formula & system & theory & remark & result \\
\hline
(CH3)2NNH2* → CH3N(CH2)NH2* + H* on Ru(0001) precovered with 2.9 PF3/nm² & slab cell with a surface area of 1.02 nm² & harmonic transition-state theory on optB88-vdW//rev-vdW-DF2 & the same calculation in rev-vdW-DF2 missed its lab check on clean surfaces' barriers; may be too fast, as any rise to the separated fragments isn't counted & log10 of the forward rate constant in s⁻¹ (200 °C) 5.3; log10 of the forward rate constant in s⁻¹ (300 °C) 6.6; log10 of the forward rate constant in s⁻¹ (400 °C) 7.5 \\
elementary step Mo(acac)3* → Mo(CH$_{3}$C(O)CC(CH$_{3}$)O)(acac)2* + H* on Mo(110) with 3.4 C$_{2}$H$_{5}$ nm⁻² preadsorbed & 1.75 nm² cell, acac: acetylacetonate & harmonic transition-state theory on optB88-vdW//rev-vdW-DF2 & the same calculation in rev-vdW-DF2 missed its lab check on clean surfaces' barriers; may be too fast, as any rise to the separated fragments isn't counted & log10 of the forward rate constant in s⁻¹ (200 °C) 12.0; log10 of the forward rate constant in s⁻¹ (300 °C) 12.3; log10 of the forward rate constant in s⁻¹ (400 °C) 12.5; log10 of the reaction probability per collision from the gas (300 °C, if the layer doesn't block it) 0.0 \\
reaction Ru(Cp)* + H* → Ru* + CpH* on Al-terminated RuAl(100) & - & harmonic transition-state theory on r²SCAN+rVV10//rev-vdW-DF2 & the same calculation in rev-vdW-DF2 missed its lab check on barriers; the saddle is only one stage's, and another may be higher; DFT didn't follow the whole path; the saddle is mainly another motion than the bond's breaking & log10 of the forward rate constant in s⁻¹ (200 °C, per site at unit coverages) -14.9; log10 of the forward rate constant in s⁻¹ (300 °C, per site at unit coverages) -10.4; log10 of the forward rate constant in s⁻¹ (400 °C, per site at unit coverages) -7.2; log10 of the backward rate constant in s⁻¹ (300 °C, per site at unit coverages) 5.9 \\
reaction SiH3N(CH3)2* → N(CH3)2* + SiH3* on Si-terminated NiSi2(111) precovered with 3.5 N(CH3)2 per nm² & lateral cell area: 1.15 nm² & harmonic transition-state theory on rev-vdW-DF2 & this method missed its lab check on clean surfaces' barriers; the layer rearranges into a higher form than its reference, and a lower one may exist; may be too fast, as any rise to the separated fragments isn't counted & log10 of the forward rate constant in s⁻¹ (200 °C) -6.0; log10 of the forward rate constant in s⁻¹ (300 °C) -3.3; log10 of the forward rate constant in s⁻¹ (400 °C) -1.4; log10 of the reaction probability per collision from the gas (300 °C, if the layer doesn't block it) -15.6 \\
the reaction SiH2I2* → SiH2I* + I* on Si-terminated tetragonal WSi2(112) precovered with 6.4 Br per nm² & 1.24 nm² cell & harmonic transition-state theory on r²SCAN+rVV10//rev-vdW-DF2 & the same calculation in rev-vdW-DF2 missed its lab check on clean surfaces' barriers; the surface itself rearranges; the layer has a lower arrangement that the search missed; the layer rearranges into a higher form than its reference, and a lower one may exist & log10 of the forward rate constant in s⁻¹ (200 °C) -9.3; log10 of the forward rate constant in s⁻¹ (300 °C) -5.6; log10 of the forward rate constant in s⁻¹ (400 °C) -3.0 \\
surface reaction SiF2I2(a) → SiFI2(a) + F(a) on the Si termination of HfSi(210) (unit cell axes b < c < a) & - & harmonic transition-state theory on r²SCAN+rVV10//rev-vdW-DF2 & the same calculation in rev-vdW-DF2 missed its lab check on barriers; an adsorbate has partly split; it probably has a faster way to split & log10 of the forward rate constant in s⁻¹ (200 °C) 2.6; log10 of the forward rate constant in s⁻¹ (300 °C) 4.4; log10 of the forward rate constant in s⁻¹ (400 °C) 5.7 \\
step Rh(acac)(CO)$_{2}$* → Rh(CH$_{3}$C(O)CHC(CH$_{2}$)O)(CO)$_{2}$* + H* on the (211) surface of rhodium precovered with 5.6 Al atoms per square nanometre & 1.78 nm² cell, acac: acetylacetonate & harmonic transition-state theory on rev-vdW-DF2 & this method missed its lab check on clean surfaces' barriers; it may split as it lands; may be too fast, as any rise to the separated fragments isn't counted & log10 of the forward rate constant in s⁻¹ (200 °C) 1.5; log10 of the forward rate constant in s⁻¹ (300 °C) 3.4; log10 of the forward rate constant in s⁻¹ (400 °C) 4.8 \\
CH$_{2}$NH$_{2}$* dissociating to CH$_{2}$* + NH$_{2}$* on Al/Cu-terminated θ-CuAl$_{2}$ (101) & - & harmonic transition-state theory on r²SCAN+rVV10//rev-vdW-DF2 & the same calculation in rev-vdW-DF2 missed its lab check on barriers & log10 of the forward rate constant in s⁻¹ (200 °C) 0.9; log10 of the forward rate constant in s⁻¹ (300 °C) 3.2; log10 of the forward rate constant in s⁻¹ (400 °C) 4.9; log10 of the backward rate constant in s⁻¹ (300 °C, per site at unit coverages) -3.3 \\
the reaction AlH3(N(CH3)3)* → AlH3* + N(CH3)3* on Al/Ni-terminated NiAl(110) precovered with 3.7 (Cp) per nm² & 1.64 nm² cell & harmonic transition-state theory on RPBE//rev-vdW-DF2 & the layer rearranges into a higher form than its reference, and a lower one may exist; only an estimate, as no saddle converged; may be too fast, as any rise to the separated fragments isn't counted; the reactant is unbound in this method, so this means little & log10 of the forward rate constant in s⁻¹ (200 °C) 12.2; log10 of the forward rate constant in s⁻¹ (300 °C) 12.6 \\
splitting of surface-bound CH$_{3}$CNCH$_{3}$ into surface-bound CH$_{3}$CNCH$_{2}$ and one hydrogen adatom on the nickel/silicon-terminated (010) face of NiSi (b the shortest axis, c the longest) & - & harmonic transition-state theory on r²SCAN+rVV10//rev-vdW-DF2 & the same calculation in rev-vdW-DF2 missed its lab check on barriers & log10 of the forward rate constant in s⁻¹ (200 °C) 4.4; log10 of the forward rate constant in s⁻¹ (300 °C) 5.7; log10 of the forward rate constant in s⁻¹ (400 °C) 6.6; log10 of the backward rate constant in s⁻¹ (300 °C, per site at unit coverages) 5.9 \\
the reaction AlH2F* → AlH2* + F* on Al-terminated Ni2Al3(10-11) & - & harmonic transition-state theory on optB88-vdW//rev-vdW-DF2 & the same calculation in rev-vdW-DF2 missed its lab check on barriers & log10 of the forward rate constant in s⁻¹ (200 °C) 8.3; log10 of the forward rate constant in s⁻¹ (300 °C) 9.1; log10 of the forward rate constant in s⁻¹ (400 °C) 9.7; log10 of the backward rate constant in s⁻¹ (300 °C, per site at unit coverages) 10.2; log10 of the reaction probability per collision from the gas (300 °C) 0.0 \\
reaction Al(CH3)* → Al* + CH3* on Al/Co-terminated CoAl(110) precovered with 7.7 Al(CH3) per nm² & lateral cell area: 0.91 nm² & harmonic transition-state theory on rev-vdW-DF2 & this method missed its lab check on clean surfaces' barriers; no saddle, and the path may rise further & log10 of the forward rate constant in s⁻¹ (200 °C) -10.8; log10 of the forward rate constant in s⁻¹ (300 °C) -6.4; log10 of the forward rate constant in s⁻¹ (400 °C) -3.2; log10 of the backward rate constant in s⁻¹ (300 °C, per site at unit coverages) 9.9 \\
reaction SiH3CH3* → CH3* + SiH3* on Co/Si-terminated CoSi(100) precovered with 6.8 CH3 per nm² & lateral cell area: 1.17 nm² & harmonic transition-state theory on optB88-vdW//rev-vdW-DF2 & the same calculation in rev-vdW-DF2 missed its lab check on clean surfaces' barriers; the layer rearranges into a higher form than its reference, and a lower one may exist & log10 of the forward rate constant in s⁻¹ (200 °C) -2.4; log10 of the forward rate constant in s⁻¹ (300 °C) 0.2; log10 of the forward rate constant in s⁻¹ (400 °C) 2.0; log10 of the backward rate constant in s⁻¹ (300 °C, per site at unit coverages) 5.5; log10 of the reaction probability per collision from the gas (300 °C, if the layer doesn't block it) -13.7 \\
N$_{2}$O* decomposition to NO* and N* on the (111) face of iridium carrying 3.1 acetylacetonate groups per square nanometer & 1.61 nm² cell, acac: acetylacetonate & harmonic transition-state theory on RPBE//rev-vdW-DF2 & an adsorbed state may be short-lived; the layer has a lower arrangement that the search missed; the barrier may be far too high, as the path may not begin at the reactant's lowest pose; the search may have missed a lower arrangement of the layer; the reactant is unbound in this method, so this means little & log10 of the forward rate constant in s⁻¹ (200 °C) 5.8; log10 of the forward rate constant in s⁻¹ (300 °C) 7.1; log10 of the forward rate constant in s⁻¹ (400 °C) 8.0 \\
surface reaction HfNI$_{2}$* + H* ⟶ HfNI* + HI* on the Hf/N-terminated HfN(100) slab & - & harmonic transition-state theory on optB88-vdW//rev-vdW-DF2 & the same calculation in rev-vdW-DF2 missed its lab check on barriers; close to its periodic image, so may depend on the cell's size; freeing the products takes more than this barrier; the path's real top is probably higher; only an estimate, as no saddle converged; a reactant or product has no intact minimum & log10 of the forward rate constant in s⁻¹ (200 °C, per site at unit coverages) -20.5; log10 of the forward rate constant in s⁻¹ (300 °C, per site at unit coverages) -14.7; log10 of the forward rate constant in s⁻¹ (400 °C, per site at unit coverages) -10.6 \\
reaction AlH(CH3)2* → AlH(CH3)* + CH3* on Al-terminated γ-TiAl(110) precovered with 17.5 Al per nm² & lateral cell area: 1.37 nm² & harmonic transition-state theory on optB88-vdW//rev-vdW-DF2 & the same calculation in rev-vdW-DF2 missed its lab check on clean surfaces' barriers; an adsorbed state may be short-lived; the barrier may be far too high, as the top wasn't joined to the reactant; no saddle, as the path falls straight to the products & log10 of the forward rate constant in s⁻¹ (200 °C) 6.8; log10 of the forward rate constant in s⁻¹ (300 °C) 7.8; log10 of the forward rate constant in s⁻¹ (400 °C) 8.4 \\